{"formula": "Ba2Ga4Se3STe4", "sg": "Pm, #6", "xc": "PBEsol+D3(BJ)", "remark": "doubtful: it includes the strain energy of another functional's geometry", "energy of mixing from BaGa2Se2Te2 and BaGa2S2Te2 in the Cccm structure [meV/atom]": -0.438}